Calculated properties

At the HSEsol level, a neutral Se-on-Cr antisite (Se_Cr) in Cr3Se8 (R-3) (33 atoms per supercell) shows a net spin magnetization integrated over the cell of 20.18 μ_B and a maximum local spin moment of 3.041 μ_B. At the HSEsol level, the (11-20) surface of TiWP2 (P-3m1) (11.2 Å film) (remark: doubtful: it includes the strain energy of another functional's geometry) shows a surface energy σ of 2.23 J m-2. At the DFT-r2SCAN level, BaSrSn2F12 (R-3m) shows an electron effective mass of 0.61 mₑ. According to DFT-HSE06, a thin (110)-oriented layer of Al4CoIr5 (thickness ≈ 8 Å, Rh substituted for the outermost Co) has a WF of 5.04 eV. According to DFT-PBEsol, BaN6 (P21/m) has an average volume per atom of 15.8 Å³/atom. According to DFT (LDA), substitutional Zn on the Fe site (Zn_Fe) in Rh4FeSi2 (R-3m) (1 out of 4) has a DOS within ~0.4 eV of EF of 0.563 states/eV per atom, a spin polarization around the Fermi energy of -36.87 %, a net spin magnetization integrated over the cell of 12 μ_B and a maximum local spin moment of 3.064 μ_B. At the N12 level, PbY3C (Pm-3m) shows a polycrystalline Poisson's ratio ν (Hill average) of 0.190, a longitudinal sound velocity vl (polycrystalline) of 4.877 km s⁻¹, a polycrystalline shear wave velocity of 3.018 km s⁻¹ and a Debye temperature ΘD from the average sound velocity of 349.1 K. At the r²SCAN+rVV10 level, Bi substituting for Pb (4-fold site) in Pb7F12Br2 (P-6) (1 in 14) (remark: doubtful: the cell's symmetry or starting geometry may have kept it from a lower structure) shows a substitution energy E_sub of 2.25 eV. According to DFT-PBEsol, the (110) facet of Zn2Ba (Imma) (6.3 Å thick layer) has a theoretical bandgap of 0.00 eV. At the DFT-r2SCAN level, Nb substituting for Hf in K2PbHfSe4 (P2/m) (1 in 4) shows a net spin magnetization integrated over the cell of 1 μ_B and a maximum local spin moment of 0.800 μ_B. At the LDA+U+SOC level, the (10-10) facet of NiCsI3 (P63/mmc) (6.8 Å thick layer) (remark: not the ground state) shows an E_vac − E_CBM of 3.85 eV. According to DFT-r2SCAN, the (110) facet of PdMnNb2 (P4/mmm) (6.1 Å thick layer) has a WF of 4.30 eV. According to DFT-PBEsol, Y2Sc2GeBiTe2 (P2/m) has an incompressibility of 66 GPa. At the rVV10 level, ordered GaTe0.5Se0.5 (C2/m) shows an average volume per atom of 28.9 Å³/atom. At the DFT-PBEsol level, a neutral As-on-Pd antisite (As_Pd) (site 2 of 3) in GaPd4La2As3 (P-4m2) (30 atoms per supercell, pure elements as reference) shows a ΔEf of 1.57 eV. At the DFT-r2SCAN level, substitutional S on the Se site (S_Se) (next to 3 Cr and 1 Mn) in MnCr4AgSe8 (I-4m2) (1 out of 16) shows a substitution energy E_sub of -0.27 eV. At the DFT (LDA) level, the (010) facet of InBa2 (Pnma) (8.8 Å thick layer) (remark: doubtful: it includes the strain energy of another functional's geometry) shows a surface energy σ of 0.52 J m-2. According to DFT-PBEsol, Mo5W4Zr (P4/mmm) has an incompressibility of 262 GPa. At the SevenNet-0 (machine-learned potential) level, the (001) surface of rock-salt ZrN (Fm-3m) (20.5 Å film) shows a surface energy σ of 1.10 J m-2. At the DFT-PBEsol level, a neutral O vacancy (V_O) (site 2 of 3) in Ag2P2O7 (C2/m) (33 atoms per supercell) shows a DOS within ~0.4 eV of EF of 0.307 states/eV per atom. At the DFT-r2SCAN level, a neutral Cr vacancy (V_Cr) in GaCr3Zn2Se8 (R-3m) (28 atoms per supercell) (remark: not the ground state) shows an average outward relaxation of the first-neighbor shell around the defect of 0.046 Å and a greatest distance moved by any host atom of 0.270 Å. According to DFT (LDA), AlGaNAs (Cm) has a DOS within ~0.4 eV of EF of 0.074 states/eV per atom. According to DFT-r2SCAN, BaZn2Ge2O7 (Cmcm) has an average volume per atom of 15.2 Å³/atom. According to r²SCAN+D3(BJ), the (11-20) surface of CsTiO6I (P312) (5.2 Å film) has a surface energy σ of 0.63 J m-2. At the DFT-r2SCAN level, Pb2AuAgNa2Se4 (P-1) shows an electron effective mass of 0.32 mₑ. At the DFT-HSE06 level, the (010) facet of ordered CdSe0.5Te0.5 (Cm) (8.9 Å thick layer) shows a surface energy σ of 0.21 J m-2. According to DFT-HSE06, Mn2HoSi2 (I4/mmm) has a DOS within ~0.2 eV of EF of 0.449 states/eV per atom, a spin polarization around the Fermi energy of -20.92 % and a maximum local spin moment of 3.938 μ_B. At the DFT-PBEsol level, BiIn3Ni2 (Fmm2) shows a DOS within ~0.4 eV of EF of 0.488 states/eV per atom. At the HSEsol level, tetragonal NbGdO4 shows a total magnetic moment per atom of 1.17 μB per atom. At the DFT-HSE06 level, GaAl7N4P4 (P1) shows an average volume per atom of 14.8 Å³/atom. At the rVV10 level, Er substituting for W in 2H-WS2 (P63/mmc) (1 in 8) (remark: doubtful) shows a net spin magnetization integrated over the cell of 0.938 μ_B and a maximum local spin moment of 2.715 μ_B. According to DFT-r2SCAN, a neutral Pd-on-Ti antisite (Pd_Ti) (site 3 of 3) in Pd3Ti5 (P4/mmm) (in the titanium-rich limit, using a cell of 32 atoms) has a ΔEf of 1.52 eV.